DFT results

Within r²SCAN, O segregant at the Σ11 (113)[1-10] STGB in fcc Rh (0.84 nm² per solute atom) (remark: only its sign was checked against measurements) is found to have a ΔW_sep per solute atom (Rice-Wang), solute at the most stable site of either fracture surface, negative for embrittlement of -2.71 eV and a ΔW_sep (solute at its lowest-energy fracture-surface site) of -0.52 J m⁻².
the gas-phase ion-pair formation e⁻ + SnEt2 → SnEt⁺ + C2H5⁻ + e⁻ was studied in r2SCAN-D4//ωB97X-D3(BJ) (remark: not checked against measurements), where its thermochemical onset at 0 K equals 9.16 eV.